crystal  space group  functional  result
In2Pd6B  P-3m1  DFT (r2SCAN)  net magnetic moment μ 0.00 μB/atom
CsK3Pd2H4  P4/mmm  DFT (r2SCAN)  net magnetic moment μ 0.00 μB/atom
Ba3Mn2Fe2O8  P-4  DFT (r2SCAN)  largest atomic magnetic moment 3.78 μB; magnetization 0.00 T; min(E_non-FM) − EFM -309 meV per magnetic atom
Ru3MnP2  Pmn2_1  DFT (LDA)  cell volume per atom 12.0 Å3/atom